Calculated properties

Q: What does HSE06 on r²SCAN geometries give for an O atom (bonded to 3 Ga; 2.57 Å from the defect) at interstitial H (charge -1; as a hydroxyl; nearest metals Ga at 2.5 Å, Ga at 2.6 Å, Ga at 2.9 Å, Ga at 3.2 Å and Ga at 3.2 Å) in Ga2O3 in the amorphous state (remark: such values missed their lab check; a learned potential made the glass; it may ionize in a larger cell; metals trap two of the electrons)?
A: The C_Q(¹⁷O) is 5.67 MHz.

Task: estimate the r2SCAN meta-GGA result for Ca/Ti co-substituted GaN in the layered hexagonal phase, kept flat, with cation-site fractions of 16.7% and 16.7%, respectively (εxx = εyy = 0% referred to the wurtzite phase's (0001) plane, one SQS realization, Ga32Ca8Ti8N48) (remark: not checked against measurements).
Answer: total energy difference with respect to the wurtzite-phase film 382.6 meV per formula unit

Q: What does HISS give for interstitial O in non-crystalline In-Zn oxide of metal ratio In:Zn = 1:5 (remark: a learned potential made the glass; not checked against measurements; it may sooner change its charge at most sites; a lower hop is often missed)?
A: The standard deviation over sites of the lowest single-hop barrier (charge -2, the spare oxide ion moves on) is 0.39 eV and the standard deviation over sites of the lowest single-hop barrier (charge 0, the O-O bond passes to another pair of O) is 0.24 eV.

Task: estimate the r²SCAN+rVV10 result for host Si-O bond close to the interface of an amorphous Al2O3 film on amorphous SiO2 (0.4 Å into the amorphous Al2O3 from interface 1, total charge 0, reaction: Si-O + H2O → Si-OH + H-O) (remark: one path at one site in one model; not checked against measurements).
Answer: barrier for the forward reaction 2.63 eV, activation energy of the reverse reaction 1.84 eV and reaction energy 0.79 eV

Q: What does optB88-vdW//rev-vdW-DF2 give for the reaction Ti(N(CH3)2)2Cl2* + Si* → Ti(N(CH3)2)2Cl* + SiCl* on Si-terminated C54-TiSi2(111) precovered with 8.8 Si per nm² (1.82 nm² cell) (remark: the same calculation in rev-vdW-DF2 missed its lab check on clean surfaces' barriers; the search may have missed a lower arrangement of the layer; the barrier may be too low, as DFT didn't follow the whole path)?
A: The reaction barrier referenced to the separately adsorbed reactants is 0.29 eV.

Q: What does G0W0@ωB97X-D3(BJ)//ωB97X-D3(BJ) give for gaseous YF3 (name: yttrium trifluoride) (remark: not checked against measurements)?
A: The vertical ionization energy from occupied level 1 (counted from the HOMO, degenerate levels as one) is 13.8 eV, the vertical ionization energy from occupied level 2 (counted from the HOMO, degenerate levels as one) is 14.3 eV, the vertical ionization energy from occupied level 3 (counted from the HOMO, degenerate levels as one) is 14.7 eV, the vertical ionization energy from occupied level 4 (counted from the HOMO, degenerate levels as one) is 32.1 eV, the vertical ionization energy from occupied level 5 (counted from the HOMO, degenerate levels as one) is 34.2 eV and the vertical ionization energy from occupied level 6 (counted from the HOMO, degenerate levels as one) is 35.1 eV.

Q: What does HSE06 hybrid DFT give for oxygen interstitial close to the amorphous HfO2/amorphous Al2O3 interface (1.5 Å deep in the amorphous Al2O3 measured from interface #1, number of bonds: 2 to O for charge +2 e, 2 to Al and 1 to Hf for charge -2 e) (remark: one site in one model)?
A: The total spin magnetic moment (q = -2) is 0.00 Bohr magnetons, the O–Al bond length, the shortest bond of the O atom, in charge state -2 is 1.791 angstrom and the q_IAO(O), charge state -2 is -0.88 e.

Q: What does r2SCAN meta-GGA give for interstitial Ge in amorphous Ta2O5 (average of the lowest-energy sites of the cells) (remark: not checked against measurements; a learned potential made the glass)?
A: The (2+/0) defect level above the top of the valence band is 3.25 eV.

Q: What does PBE0-D3(BJ) on r²SCAN+rVV10 geometries give for the reaction Ge-Se + HF → Ge-F + H-Se of one molecule with one Ge-Se bond in amorphous GeSe2 (at one 2.4 Å bond picked for a low product, with the attacked Ge bonded to 4 Se, and the leaving Se to 2 Ge at an angle of 79° to the bond) (remark: the same calculation in r2SCAN+rVV10 missed its lab check on reaction energies; a learned potential made the glass)?
A: The net reaction energy E_rxn (reference: molecule in vacuum and empty glass matrix, negative values favorable) is -0.10 eV.

Q: What does r2SCAN meta-GGA give for a nearest-neighbor H_i–H_i pair in tetragonal SnO (charge +2, C1 symmetry, local vibrational mode: the 2nd highest of 6, mainly a stretch of O-H) (remark: the structure may be metastable in r2SCAN)?
A: The harmonic wavenumber is 3246 cm^-1, the harmonic vibrational frequency of the doubly deuterated defect (both H → D) is 2364 cm^-1 and the harmonic vibrational frequency with ¹⁸O substituted for ¹⁶O at an O site 0.99 Å from the defect H atom is 3235 cm^-1.

Task: estimate the harmonic transition-state theory on optB88-vdW//rev-vdW-DF2 result for SiH3SiH2SiH2* dissociation into SiH2SiH2* and SiH3* on the Co/Si-terminated CoSi2(110) surface (remark: the same calculation in rev-vdW-DF2 missed its lab check on barriers; the barrier may be far too high, as the path may not begin at the reactant's lowest pose; no saddle, as the path falls straight to the products).
Answer: lg(k_rev/s⁻¹) at 300 °C, site-normalised, unit coverages 1.4

Task: estimate the r²SCAN+rVV10 result for a surface O atom (bonded to Si, and to Sb of the adsorbate; 0.4 Å below the adsorbate-free surface's top heavy atom) beside the adsorbed product of the step O-Sb(NMe2)2* + H → O-Sb(NMe2)(NMeCH2)* + H2 (earlier: Sb(NMe2)3 binds at O-H and loses NMe2 as HNMe2) on silanol-terminated SiO2 (α-cristobalite, (101) face) with 4.9 single ≡Si–OH sites per nm² (coverage 0.61 × 10¹⁴ cm⁻²) (remark: the product may have lower forms).
Answer: O–Si bond length 1.61 angstrom and O–Sb bond length to the adsorbate 1.97 angstrom

Q: What does GGA-PBEsol give for interfacial diffusion of Ru at the Rh(111)/α-Al2O3(0001) coincidence interface with Al termination (3:1 heterointerface supercell, azimuthal angle 30°, misfit strain of -2.2% and -2.2% accommodated in Al2O3) (remark: the same calculation in r2SCAN missed its lab check; an idealized interface; not relaxed in its magnetic state; the cell's two interfaces act on each other across the thin layer)?
A: The energy of substitutional Ru paired with an Rh-site vacancy, relative to the lowest-energy Ru state there is 1.10 eV.

Task: estimate the harmonic transition-state theory on rev-vdW-DF2 result for the dissociation of adsorbed N2H4 into 2 adsorbed NH2 on Ir(211) with 9.1 preadsorbed NH per nm² (cell cross-section 1.09 nm^2) (remark: this method missed its lab check on clean surfaces' barriers; the barrier may be too high, as the path starts above the reactants' lowest state; the saddle has no imaginary mode on a rigid slab; the layer rearranges into a higher form than its reference, and a lower one may exist; the barrier may be too low, as DFT didn't follow the whole path).
Answer: log₁₀ of the forward rate constant kf (s⁻¹) at 200 °C 3.0, log₁₀ of the forward rate constant kf (s⁻¹) at 300 °C 4.7 and log₁₀ of the forward rate constant kf (s⁻¹) at 400 °C 5.9

Task: estimate the RPBE on rescaled r²SCAN geometries result for F_i in ZrSi2 [Cmcm, orthorhombic] (F2 partial pressure of 1 bar, provided no compound precipitates) (remark: not checked against measurements).
Answer: log₁₀ ceq (dissolved F atoms per host atom, T = 400 °C) -2.5 and log₁₀ ceq (dissolved F atoms per host atom, T = 800 °C) -3.2

Task: estimate the ωB97X-D3(BJ) result for the gas-phase protolysis Cu(acac)2 + CH3CH(CH3)OH → Cu(CH3CH(CH3)O)(acac) + Hacac (Hacac: acetylacetone (enol), acac: acetylacetonate).
Answer: newly formed Cu–O bond distance in product 1 1.77 angstrom, Mayer bond order of the new Cu-O bond in the first product 0.98, Hirshfeld charge q(Cu) in the first product 0.62 e, H-O bond length in the second product (bond formed by the reaction) 1.01 angstrom and Mayer bond order (MBO) of the newly formed H–O bond in the second product 0.86

Q: What does DD-PBE0 give for H at an interstitial site in amorphous In-Si-Zn oxide (In:Si:Zn = 3:1:2 at. ratio) (site-averaged) (remark: a learned potential made the glass; not checked against measurements; in r2SCAN it would probably ionise first at some sites)?
A: The lowest single-jump barrier, M–H → M′–H, charge -1 is 0.86 eV.

Q: What does DD-PBE0 on HSE06 geometries give for a nearest-neighbor Si_Zr–Sr_Zr pair in monoclinic ZrO2 (charge -1, spin 1/2, about C1 symmetry, nucleus: Zr with 7 O at 2.03 to 2.24 Å, 2.21 Å from the atom with the most spin) (remark: this charge is never the stable one)?
A: The CQ(⁹¹Zr) is 29.5 MHz and the Voronoi spin population of the atom is -0.007 electrons.

Task: estimate the LAK on r²SCAN geometries result for an O atom (bonded to 3 In and 1 Zn; 3.98 Å from the defect) (the lower in coupling of 2 such) at interstitial H (charge +1; as a hydroxyl; nearest metals In at 2.6 Å, In at 2.7 Å, In at 2.7 Å, In at 2.8 Å and In at 2.8 Å) in amorphous indium-zinc oxide (5:1 In:Zn) (remark: such values missed their lab check; a learned potential made the glass).
Answer: C_Q(¹⁷O) 2.23 MHz

Q: What does r²SCAN-D4/SMD//B3LYP-D4 give for the aqueous cleavage of the B-N bond of B(OH)2-NHBH2 (a cluster model of boron nitride) by water (3 further explicit waters, in pure water, an alternative to the lowest path found, associative path) (remark: this method missed its lab check; a structure keeps a stray imaginary mode)?
A: The maximum Gibbs energy rise from the reactants or any minimum to a later transition state at 25 °C is 92.3 kJ/mol.

Task: estimate the GGA-PBEsol result for interstitial As in rhombohedral LaAlO3 [R-3c] (in the lowest form on its migration path) (remark: rough, as the host's stress is far from linear; depends on the cell's size; a rival form or path lies close; not checked against measurements).
Answer: relaxation volume at charge -1, Fermi level at the top of the valence band 33.0 Å^3 and ΔV_rel (q = -1, EF = EC) 34.1 Å^3

Q: What does PBEsol ΔSCF on r²SCAN geometries give for a nearest-neighbor In_Hf–Zr_Hf pair in monoclinic HfO2 (charge -1, atom: In with 7 O at 2.10 to 2.39 Å, part of the defect) (remark: such values missed their lab check, which had only other elements)?
A: The In 3d core-level binding energy shift relative to substitutional In on the Hf site in charge state -1 is 0.01 eV.

Task: estimate the PBEsol on r²SCAN geometries result for vacancy-assisted Ca migration in ScAl [Pm-3m, cubic] (initial configuration Ca on Al site plus V(Al), ground-state pair has Ca shifted to the Sc site) (remark: not checked against measurements; the host rearranges differently round the pair and the lone vacancy).
Answer: Eb(solute–vacancy), with Eb > 0 for attraction 0.33 eV

Q: What does HSE06 hybrid DFT give for Pd_Sn in rutile SnO2 (charge +1, spin 1/2, about C2v symmetry, nucleus: O with 1 Pd at 1.95 Å and 2 Sn at 2.27 Å, with the most spin)?
A: The a_iso(¹⁷O) is -57.9 MHz, the uniaxial hyperfine constant b of the oxygen-17 nucleus (A∥ = a + 2b) is -116 MHz, the eQV_zz/h at the ¹⁷O nucleus is -9.26 MHz, the EFG asymmetry parameter η is 0.80, the Voronoi spin population of the atom is 0.778 electrons and the atomic s spin population ρs (PAW sphere) is 0.013 electrons.

Task: estimate the transition-state theory on r²SCAN+rVV10 result for a lone Au ad-atom on Nb(100) (remark: this method missed its lab check on barriers).
Answer: surface-diffusion hop rate per path, lowest-barrier direction, 25 °C 25 s⁻¹, surface-diffusion hop rate per path, lowest-barrier direction, 100 °C 3600 s⁻¹, surface-diffusion hop rate per path, lowest-barrier direction, 250 °C 1.1e+06 s⁻¹ and surface-diffusion hop rate per path, lowest-barrier direction, 400 °C 2.4e+07 s⁻¹

Task: estimate the PBEsol on HSE06 geometries result for interstitial O (charge 0; 2.9 Å into the amorphous Si3N4 from the interface; nearest its centre are O at 0.0 Å, Si at 1.6 Å and Si at 1.6 Å) in a stack of SiO2 on the Si3N4 substrate (remark: atoms' shifts narrowly missed their lab check; one small model of the interface; atoms move off their sites).
Answer: defect-induced N 1s XPS binding energy shift in the initial-state approximation for the one atom of the highest-valued of 3 types located 2.7 Å from the center of the defect 0.93 eV, defect-induced initial-state N 1s CLS of a single atom at 3.0 Å from the centre of the defect -0.03 eV, defect-induced initial-state O 1s CLS of a single atom at 3.0 Å from the centre of the defect -0.06 eV, defect-induced ΔEB(Si 2p) (initial state, one atom 3.2 Å from the defect center, lower of 2 distinct values there) -0.40 eV, defect-induced ΔEB(Si 2p) (initial state, one atom 3.2 Å from the defect center, higher of 2 distinct values there) -0.04 eV and defect-induced initial-state Si 2p CLS of a single atom at 3.3 Å from the centre of the defect -0.11 eV

Task: estimate the optB88-vdW//rev-vdW-DF2 result for the reaction MoH2(EtCp)2* → MoH2(cyclo[C(CH2CH2)CHCHCHCH])(EtCp)* + H* on Mo(110) precovered with 9.1 NH per nm² (cell cross-section 1.75 nm^2) (remark: the same calculation in rev-vdW-DF2 missed its lab check on clean surfaces' barriers; the layer rearranges into a higher form than its reference, and a lower one may exist; an adsorbate's ring lies on the surface, and has nearly left its metal; the layer has a lower arrangement that the search missed; the program warned about an electronic state).
Answer: Ea from the adsorbed reactant 1.28 eV

Q: What does ωB97M-V/C-PCM//B3LYP-D4 with no outer waters give for the aqueous half-reaction [WO2F(OH)(H2O)2] + H⁺ + e⁻ ⇌ [WOF(OH)2(H2O)2] (remark: the same calculation in ωB97M-V/SMD missed its lab check)?
A: The standard reduction potential vs. SHE is -0.47 V.

Task: estimate the r²SCAN+rVV10 result for the band of the torsion of CH3 bonded to three Ru (one mode per cell) at the reacting site after the step GaMe3 → GaMe2* + Me* on Ru(0001) with no preadsorbed species (supercell cross-section 1.0 nm²) (remark: not checked against measurements; the product may have lower forms).
Answer: integrated IR absorption intensity per cell, polarised along the surface normal 0.0 km/mol

Task: estimate the r2SCAN meta-GGA result for vanadium incorporated on the Al sublattice in OsAl [Pm-3m, cubic] (Δμi ≤ 0 and vacancy E_f ≥ 0 as the only bounds on the rich limits, no limits from other compounds) (remark: not checked against measurements).
Answer: defect formation energy of dissolved V, Os-rich chemical potentials, bulk V reference -1.43 eV and defect formation energy of dissolved V, Al-rich chemical potentials, bulk V reference -0.54 eV

Q: What does r²SCAN+rVV10 give for a single In adatom on monolayer MoSe2 (remark: this method missed its lab check on metal adatoms)?
A: The adatom adsorption energy E_ads (gas-phase atom as zero, negative if bound) is -1.192 eV.

Q: What does r²SCAN on r²SCAN+rVV10 geometries give for a surface Ta atom (bonded to 10 Ta, and to Cl of the adsorbate; 0.1 Å above the adsorbate-free surface's top heavy atom; one of 8 alike) beside reacted WCl5 (split into ClW (on Ta) and 4 × Cl (on Ta)) on bare (110)-oriented tantalum surface (coverage 0.81 × 10¹⁴ cm⁻²) (remark: other products may be lower)?
A: The ground-state Bader charge of Ta is 0.06 e, the net Bader charge of the core-ionized tantalum atom, core-hole charge included is -0.63 e and the range (max − min) of Ta 4f7/2 shifts over like atoms in the initial-state approximation is 0.18 eV.